PBE0-D3(BJ)//ωB97X-D3(BJ) predicts that the gas-phase dissociative ionization e⁻ + YMeCl2 → YMeCl + Cl⁺ + 2 e⁻ (remark: not checked against measurements) has a 0 K thermochemical limit for the reaction of 18.23 eV.
PBE0-D3(BJ)//ωB97X-D3(BJ) predicts that the gas-phase DEA reaction CH₂FCHF + e⁻ → CH₂FCH + F⁻ (parent molecule: 1,2-difluoroethyl radical) (remark: not checked against measurements; a ground state's spin is unsure) has a 0 K thermochemical limit for the reaction of 1.95 eV.
hybrid DFT (HSE06) gives a single N-for-O substitution in an amorphous oxide with cation composition In:Ga:Zn = 2:1:2 (threefold O site in the pristine host with Zn at 1.98 Å and In at 2.08 and 2.09 Å, EF = EC, ½N₂ and ½O₂ as references) (remark: a learned potential made the glass; not checked against measurements, and a related check on crystals missed; a single hole may be bound too weakly; one site in one model) an energy required to form the defect in charge state 0 of 4.50 eV.
r2SCAN ΔSCF on r2SCAN+rVV10 geometries predicts that an N atom (bonded to H and 2 Si, and to Ga of the surface; donating an H bond to O) of intact adsorbed SiMe3(NHSiMe3) on clean a-InGaZnO₄ slab (surface coverage 0.86 nm⁻²) (remark: not checked against measurements; one small patch, and a learned potential made the glass; a bond of the surface opens) has a core-level N 1s binding-energy shift (relative to N bonded to H and 2 Si in gaseous SiMe3(NHSiMe3)) of 1.48 eV, an initial-state part of the N 1s shift (relative to N bonded to H and 2 Si in gaseous SiMe3(NHSiMe3)) of 3.00 eV and a final-state (screening) part of the N 1s shift (relative to N bonded to H and 2 Si in gaseous SiMe3(NHSiMe3)) of -1.52 eV.
r2SCAN+rVV10//rev-vdW-DF2 predicts that solid Ti(NO3)4 (molecular crystal, space group P21/c, 4 formula units per primitive cell) (remark: the same calculation in rev-vdW-DF2 missed its lab check on differences between like compounds) has a static sublimation energy without vibrational contributions of 93.4 kJ/mol and a molar enthalpy of sublimation at T = 298 K of 88.2 kJ/mol.
DFT (r2SCAN) gives Zn segregated at the Σ7 (321)[-111] symmetric tilt grain boundary in fcc Cu (substituted for Cu where the boundary is most open, one solute atom per 0.96 nm² of grain boundary) (remark: this method missed its lab check) an energy of the segregated solute minus that of the solute on a substitutional site in bulk Cu of -0.13 eV.
optB88-vdW on rev-vdW-DF2 geometries predicts that an ordered monolayer of the carboxylic acid C9H18O2 (R-COOH → RCOO* + H*, R = octyl, H* on a surface anion) on bare anatase TiO2(101) (3.45 molecules per nm², 2 per cell) (remark: this kind of calculation missed its lab check; such changes were mostly too negative; protons moved, so the layer isn't quite the equation's product) has a surface-dipole contribution to the work function change on coating (vacuum-level step, no band bending) of -1.49 eV.
transition-state theory on rev-vdW-DF2//r2SCAN+rVV10 gives the reaction O-H* + Ru(acac)2(CO)2 → O-Ru(acac)(CO)2* + Hacac (Ru(acac)2(CO)2 = bis(acetylacetonato)dicarbonylruthenium) at a full inhibitor layer of acetic acid (bound by AcOH + OH* → C2H3O2* + H2O; 3.4 per nm²), less one molecule per cell, on a-SiO₂ (4.1 OH/nm²) (1.45 nm² slab cell, gas phase at 10 Pa) (remark: not checked against measurements; one patch of a glass that a learned potential made; the slab has a lower form; with estimated vibrations) an Arrhenius activation energy at 250 °C, relative to the adsorbed state of 1.42 eV, a log10[k(250 °C)/s⁻¹] for the adsorbed precursor state reacting of -2.4, a log10(k_rev/s⁻¹) at 250 °C of 7.0, an Arrhenius-form activation energy for release of the gaseous product from the surface at 250 °C of 0.75 eV, a log10 k_des (k_des in s⁻¹) for the gaseous product at 250 °C of 11.6 and a log10 of the reaction probability per surface collision at 250 °C of -13.5.
LAK on r2SCAN geometries predicts that bulk InP (F-43m) in which 3.12% of the phosphorus sites are occupied by sulfur (impurity density 6.1×10²⁰ cm⁻³) (neutral dopants in a periodic supercell, lattice constants fixed at the undoped r2SCAN+rVV10 values, without SOC) (remark: the same calculation in HSE06 missed its lab check; the sampled k-points may miss some valleys) has an absorption-edge blueshift for the pristine host with as many added electrons and a uniform compensating background of 0.883 eV, an optical effective mass of the undoped host with the same number of electrons added in a jellium background of 0.292 m_e and an unscreened ωp of the jellium-compensated pristine host at equal electron concentration of 1.70 eV.
DFT (r2SCAN) gives Ce-doped antipolar orthorhombic Pbca ZrO₂ with 6.25% of the cation sites occupied by Ce (on a (111) polar-phase template at +2% epitaxial strain, in its own energetically favored orientation, one Zr₃₀Ce₂O₆₄ quasirandom configuration) (remark: not checked against measurements) a computed band gap (counting any defect levels) of 2.29 eV.
PBEsol ΔSCF on r2SCAN+rVV10 geometries gives a surface Mo atom (bonded to O and 10 Mo, and to I of the adsorbate; 1.1 Å below the adsorbate-free surface's top heavy atom) beside intact adsorbed EtI on O-covered Mo(110) (0.50 ML, threefold sites, 2×1) (surface coverage 0.89 nm⁻²) (remark: its lab check passed, but had no case like this) a Mo 3d5/2 BE (vs. EF, one-point calibration to experiment) of 228.05 eV and a Mo 3d5/2 core-level shift with respect to the substrate line of 0.16 eV.
r2SCAN+rVV10//rev-vdW-DF2 gives CH₃NCCH₂* on the Si-terminated RhSi(011) surface (MnP structure type, axes b < a < c) (remark: the same calculation in rev-vdW-DF2 missed its lab check) an adsorption energy E_ads (negative = bound) of -2.54 eV and a formation energy referenced to gas-phase CH₄, NH₃ and H₂ of 3.15 eV.
harmonic transition-state theory on optB88-vdW//rev-vdW-DF2 predicts that the fragmentation of surface-bound Mo(NH₂)F₂ into surface-bound MoF₂ and NH₂ on the (001) face of beta-Mo₂N terminated by molybdenum and nitrogen (remark: the same calculation in rev-vdW-DF2 missed its lab check on barriers) has a lg(k_fwd/s⁻¹) at 200 °C of 5.2, a lg(k_fwd/s⁻¹) at 300 °C of 6.6, a lg(k_fwd/s⁻¹) at 400 °C of 7.5 and a log10(k_rev/s⁻¹) at 300 °C, per site at unit coverages of 8.6.
DFT (r2SCAN) gives a Zn atom (bonded to 4 O; 3.57 Å from the defect) at an O vacancy (charge 0; the missing O was bonded to 1 Ga and 2 Zn; nearest metals Ga at 1.5 Å, Zn at 1.6 Å, Zn at 2.0 Å, Zn at 3.5 Å and Zn at 3.6 Å) in amorphous In-Ga-Zn oxide (In:Ga:Zn = 1:1:2) (remark: such values missed their lab check; a learned potential made the glass) a ⁶⁷Zn quadrupolar coupling constant C_Q of -15.4 MHz and a quadrupolar asymmetry parameter ηQ of 0.59.
r2SCAN-D4//ωB97X-D3(BJ) gives the gas-phase dissociative ionization e⁻ + MgH(NEtMe) → Mg(NEtMe)⁺ (rearranged) + H + 2 e⁻ (remark: not checked against measurements) a 0 K thermochemical limit for the reaction of 9.53 eV.
PBE0-D3(BJ) predicts that the gas-phase reaction CrO2Cl2 + NH3 → CrO2Cl(NH2) + HCl (remark: not checked against measurements; the barrier from the reactants' complex may be much higher) has a one-step barrier height in enthalpy at 298 K with respect to the free reactants of 65.6 kJ/mol and a ΔS^‡ of the elementary step at 298 K and 1 bar, vs. separated reactants of -139 J/(mol K).